First-principles data

interstitial Cu in amorphous HfAl2O5, q = +1, midgap Fermi level, mean over the most stable site in each supercell; HSE06 on r2SCAN geometries (remark: not checked against measurements; a learned potential made the glass; the glass settled further in some cells); solution energy relative to an isolated Cu atom: -2.54 eV
extra lithium atom in amorphous SiOₓ where x = 1.75, q = +1, midgap Fermi level, mean over the most stable site in each supercell; PBEsol on r2SCAN geometries (remark: not checked against measurements; the glass is a bond-switching model); heat of solution relative to bulk Li: -1.01 eV; solution energy relative to an isolated Li atom: -2.68 eV
TiAl [P4/mmm, no. 123], V_Ti–S complex, S coordinated by 4 Ti and 8 Al, vacancy formation energy included, S referenced to S2 gas and removed Ti to elemental Ti; r2SCAN+rVV10 on rescaled r2SCAN geometries (remark: not checked against measurements; run without spin, though r2SCAN would give the crystal moments); solution energy E_sol excluding zero-point energy: -0.51 eV; dissolution energy with r2SCAN zero-point correction: -0.50 eV
densified SiO2 glass, one H2 molecule, lowest-energy solute site in one amorphous cell, centred 2.64 Å from the nearest atom of the solute-free host, minimum solute–host separation r(H–O) = 2.47 Å; r2SCAN on r2SCAN+rVV10 geometries (remark: not checked against measurements; the glass is a bond-switching model); insertion energy (from the gas phase, negative when bound): 0.05 eV
extra Ga atom in porous organosilicate glass (SiCOH) with two methyl groups to three Si, q = +1, midgap Fermi level, mean over the most stable site in each supercell; HSE06 on r2SCAN geometries (remark: not checked against measurements; the glass is a bond-switching model); solution energy relative to an isolated Ga atom: -1.63 eV
interstitial Cs in amorphous Si3N4, q = +1, midgap Fermi level, mean over the most stable site in each supercell; DD-PBE0 on r2SCAN geometries (remark: not checked against measurements; a learned potential made the glass; the guest binds to a flaw of the glass in some cells; the glass settled further in some cells); solution energy relative to an isolated Cs atom: 0.47 eV
CuAl2 [I4/mcm, no. 140], substitutional lithium on the aluminum site, rich limits from the elemental reference phases or the onset of spontaneous vacancy formation, neglecting secondary compound phases; optB86b-vdW on r2SCAN geometries (remark: not checked against measurements); heat of solution of bulk lithium at the Cu-rich limit: -0.15 eV; heat of solution of bulk lithium at the Al-rich limit: 0.09 eV
BSG (Si30B8O72, B:Si = 4:15), one Ar atom, lowest-energy solute site in one amorphous cell, centred 3.39 Å from the nearest atom of the solute-free host, minimum solute–host separation r(Ar–O) = 3.41 Å; r2SCAN+rVV10 (remark: not checked against measurements; the glass is a bond-switching model); insertion energy (from the gas phase, negative when bound): -0.26 eV; ZPE correction to the solution energy: 0.00 eV
RuSi [Pm-3m, no. 221], V_Ru–H complex, H coordinated by 1 Ru and 4 Si, vacancy formation energy included, H referenced to H2 gas and removed Ru to elemental Ru; PBEsol on rescaled r2SCAN geometries (remark: not checked against measurements); solution energy E_sol excluding zero-point energy: 2.69 eV; dissolution energy with r2SCAN zero-point correction: 2.76 eV
Ti3SiC2 [P6_3/mmc, no. 194], substitutional copper on the carbon site; RPBE on r2SCAN geometries (remark: not checked against measurements); dissolution energy of Cu with bulk Cu and diamond as reference states: 4.63 eV
interstitial Cu in amorphous W2N, relaxation started from the biggest holes in the network, averaged over sites; DFT-r2SCAN (remark: not checked against measurements; a learned potential made the glass; the glass settled further at some sites); heat of solution relative to bulk Cu: 0.87 eV
an extra Au atom in amorphous As2Se3, charge +1, Fermi level at mid-gap, mean over cells' lowest sites; HSE06 on r2SCAN geometries (remark: not checked against measurements; a learned potential made the glass; the guest binds to a flaw of the glass in some cells); solution energy relative to an isolated Au atom: -2.73 eV
interstitial Na in amorphous TaN, relaxation started from the biggest holes in the network, averaged over sites; RPBE on r2SCAN geometries (remark: not checked against measurements; a learned potential made the glass); heat of solution relative to bulk Na: 0.90 eV
amorphous hydrogenated silicon with 10 at.% hydrogen content (simulated as H12Si108), one N2 molecule, lowest-energy solute site in one amorphous cell, centred 2.77 Å from the nearest atom of the solute-free host, minimum solute–host separation r(N–Si) = 2.77 Å; rev-vdW-DF2 on r2SCAN+rVV10 geometries (remark: not checked against measurements; a learned potential made the glass; for the intact gas, which may also react with the glass); insertion energy (from the gas phase, negative when bound): 0.36 eV
TaSi2 [P6_222, no. 180], tungsten interstitial; RPBE on r2SCAN geometries (remark: not checked against measurements); heat of solution of W from bulk tungsten: 5.31 eV
interstitial Mo in amorphous GeO2, q = +1, midgap Fermi level, mean over the most stable site in each supercell; r2SCAN+rVV10 on r2SCAN geometries (remark: not checked against measurements; a learned potential made the glass); heat of solution relative to bulk Mo: -0.82 eV; solution energy relative to an isolated Mo atom: -6.81 eV
a-SiOCN containing 11 at.% H (Si40O40N18C10H14 cell), one H2O molecule, lowest-energy solute site in one amorphous cell, centred 1.99 Å from the nearest atom of the solute-free host, minimum solute–host separation r(H–N) = 1.83 Å; rev-vdW-DF2 on r2SCAN+rVV10 geometries (remark: not checked against measurements; the glass is a bond-switching model; for the intact gas, which may also react with the glass); insertion energy (from the gas phase, negative when bound): -0.70 eV
VN [P-6m2, no. 187], substitutional aluminum on the nitrogen site; DFT-r2SCAN (remark: not checked against measurements; a structure wasn't relaxed in its final electronic state); dissolution energy of Al with bulk Al and N2 as reference states: 9.79 eV
Mo3Si [Pm-3n, no. 223], V_Si–F complex, Si vacancy creation plus F insertion beside 5 Mo, chemical potentials set by F2 gas and pure silicon; RPBE on rescaled r2SCAN geometries (remark: not checked against measurements); solution energy E_sol excluding zero-point energy: 2.83 eV; dissolution energy with r2SCAN zero-point correction: 2.85 eV
extra ruthenium atom in H-free silicon oxycarbide glass containing 9% C, q = -1, midgap Fermi level, mean over the most stable site in each supercell; r2SCAN+rVV10 on r2SCAN geometries (remark: not checked against measurements; the glass is a bond-switching model); heat of solution relative to bulk Ru: 4.31 eV; solution energy relative to an isolated Ru atom: -2.36 eV
TiSi2 [Fddd, no. 70], carbon interstitial, preferred site, C with 4 Si nearest neighbors, CH4 as C source and H2 as by-product; DFT-r2SCAN (remark: not checked against measurements); solution energy E_sol excluding zero-point energy: 3.32 eV; E_sol (with ZPE): 2.74 eV
Al3Sc [Pm-3m], Co on Sc's site, rich limits set by the pure elements or spontaneous vacancies, ignoring other compounds; PBEsol on r2SCAN geometries (remark: not checked against measurements); heat of solution of bulk cobalt at the Al-rich limit: 0.36 eV; heat of solution of bulk cobalt at the Sc-rich limit: 2.25 eV
an extra La atom in amorphous Ga2O3, charge +3, Fermi level at mid-gap, mean over cells' lowest sites; DD-PBE0 on r2SCAN geometries (remark: not checked against measurements; a learned potential made the glass); solution energy relative to an isolated La atom: -12.08 eV
FSG (SiOF) with 7 at.% F (modeled as Si36F8O68), one Ne atom, lowest-energy solute site in one amorphous cell, centred 3.19 Å from the nearest atom of the solute-free host, minimum solute–host separation r(Ne–O) = 3.19 Å; PBE0-D3(BJ) on r2SCAN+rVV10 geometries (remark: not checked against measurements; the glass is a bond-switching model); insertion energy (from the gas phase, negative when bound): -0.09 eV